DFT results

- reaction intermediate for cleavage of the Al–N bond in Al(OH)F(H$_2$O)-NHAl(OH)$_2$(H$_2$O) (AlN cluster model) by HF in aqueous solution, 3 further explicit waters, etchant at 1 mol/L, a path on which the metal first binds the new group; at this point: with the bond whole and a new group other than water on the metal: ωB97M-V/SMD//B3LYP-D4 Al(central)–N(leaving) Wiberg index 0.39, IAO charge on the central Al atom 1.50 e, q$_{IAO}$(leaving N) -1.05 e